Simulation summary

| Formula | Space group | Theory | Result |
|---|---|---|---|
| Cs$_2$LiRhBr$_6$ | #164 | r2SCAN+rVV10 | mean Bader charge on cesium atoms 0.85 e; mean Bader charge on lithium atoms 0.90 e; mean Bader charge on rhodium atoms 0.72 e; mean Bader charge on bromine atoms -0.56 e |
| Fr$_3$ScS$_3$ | #12 | r2SCAN+rVV10 | mean Bader charge on francium atoms 0.79 e; mean Bader charge on scandium atoms 1.79 e; mean Bader charge on sulfur atoms -1.39 e |
| YScW2C3 | Cm | r2SCAN meta-GGA | mean Bader charge on yttrium atoms 1.71 e; mean Bader charge on scandium atoms 1.69 e; mean Bader charge on tungsten atoms 0.99 e; mean Bader charge on carbon atoms -1.79 e |
| HfMoSi | #62 | r2SCAN meta-GGA | mean Bader charge on hafnium atoms 1.46 e; mean Bader charge on molybdenum atoms -0.17 e; mean Bader charge on silicon atoms -1.29 e |
| Rb$_2$Hg$_2$IrO$_6$ | #2 | r2SCAN meta-GGA | mean Bader charge on rubidium atoms 0.87 e; mean Bader charge on mercury atoms 0.94 e; mean Bader charge on iridium atoms 2.21 e; mean Bader charge on oxygen atoms -0.97 e |
| Ba$_8$BiSb$_3$I$_4$ | #166 | r2SCAN+rVV10 | mean Bader charge on barium atoms 1.34 e; mean Bader charge on bismuth atoms -1.80 e; mean Bader charge on antimony atoms -1.86 e; mean Bader charge on iodine atoms -0.85 e |
| rhombohedral Au2 Li2 Rb1 Sb2 | R3̄m, no. 166 | r2SCAN+rVV10 | mean Bader charge on rubidium atoms 0.76 e; mean Bader charge on lithium atoms 0.87 e; mean Bader charge on gold atoms -0.87 e; mean Bader charge on antimony atoms -0.38 e |
| Na$_3$Ba$_2$YbBiSb$_2$ | #38 | r2SCAN+rVV10 | mean Bader charge on sodium atoms 0.77 e; mean Bader charge on barium atoms 1.22 e; mean Bader charge on ytterbium atoms 1.32 e; mean Bader charge on bismuth atoms -2.06 e; mean Bader charge on antimony atoms -2.00 e |
| NdH2I | R-3m | r2SCAN+rVV10 | mean Bader charge on neodymium atoms 1.86 e; mean Bader charge on hydrogen atoms -0.63 e; mean Bader charge on iodine atoms -0.59 e |
| La$_2$Ni$_2$In | #55 | r2SCAN meta-GGA | mean Bader charge on lanthanum atoms 1.28 e; mean Bader charge on nickel atoms -0.91 e; mean Bader charge on indium atoms -0.73 e |
| cubic antiperovskite Ca$_3$GeO | #221 | r2SCAN meta-GGA | mean Bader charge on calcium atoms 1.36 e; mean Bader charge on germanium atoms -2.54 e; mean Bader charge on oxygen atoms -1.55 e |
| Pd6Sn2Ge | P-62m | r2SCAN meta-GGA | mean Bader charge on palladium atoms -0.32 e; mean Bader charge on tin atoms 0.71 e; mean Bader charge on germanium atoms 0.47 e |
| Pd$_3$Cu$_6$Au | #11 | r2SCAN meta-GGA | mean Bader charge on palladium atoms -0.30 e; mean Bader charge on copper atoms 0.22 e; mean Bader charge on gold atoms -0.44 e |
| NiPd$_5$ | #123 | r2SCAN meta-GGA | mean Bader charge on nickel atoms 0.35 e; mean Bader charge on palladium atoms -0.07 e |
| triclinic Cs2 F6 Rb1 Ti1 | P1̄, no. 2 | r2SCAN+U | mean Bader charge on cesium atoms 0.92 e; mean Bader charge on rubidium atoms 0.90 e; mean Bader charge on titanium atoms 2.19 e; mean Bader charge on fluorine atoms -0.82 e |
| V$_2$CrNi | #123 | r2SCAN meta-GGA | mean Bader charge on vanadium atoms 0.71 e; mean Bader charge on chromium atoms -0.40 e; mean Bader charge on nickel atoms -1.03 e |
| LiCa2SiN3 | P21/c | r2SCAN meta-GGA | mean Bader charge on lithium atoms 0.87 e; mean Bader charge on calcium atoms 1.45 e; mean Bader charge on silicon atoms 3.07 e; mean Bader charge on nitrogen atoms -2.28 e |
| C$_7$H$_{13}$IO$_5$ | #5 | r2SCAN+rVV10 | mean Bader charge on carbon atoms 0.33 e; mean Bader charge on hydrogen atoms 0.27 e; mean Bader charge on oxygen atoms -1.19 e; mean Bader charge on iodine atoms 0.07 e |
| V$_2$RuGe | #11 | r2SCAN meta-GGA | mean Bader charge on vanadium atoms 0.73 e; mean Bader charge on ruthenium atoms -1.00 e; mean Bader charge on germanium atoms -0.46 e |
| Ba$_6$Y$_2$PtRu$_3$O$_{18}$ | #156 | r2SCAN meta-GGA | mean Bader charge on barium atoms 1.61 e; mean Bader charge on yttrium atoms 2.19 e; mean Bader charge on platinum atoms 1.57 e; mean Bader charge on ruthenium atoms 1.98 e; mean Bader charge on oxygen atoms -1.20 e |
| SrY$_3$In$_4$ | #123 | r2SCAN meta-GGA | mean Bader charge on strontium atoms 1.23 e; mean Bader charge on yttrium atoms 1.43 e; mean Bader charge on indium atoms -1.38 e |
| HfZrAu6 | C2/m | r2SCAN meta-GGA | mean Bader charge on hafnium atoms 1.95 e; mean Bader charge on zirconium atoms 1.87 e; mean Bader charge on gold atoms -0.64 e |
| CaPd$_8$Ga$_4$ | #139 | r2SCAN meta-GGA | mean Bader charge on calcium atoms 1.44 e; mean Bader charge on palladium atoms -0.42 e; mean Bader charge on gallium atoms 0.48 e |
| Cu$_3$Ag | #51 | r2SCAN meta-GGA | mean Bader charge on copper atoms 0.05 e; mean Bader charge on silver atoms -0.14 e |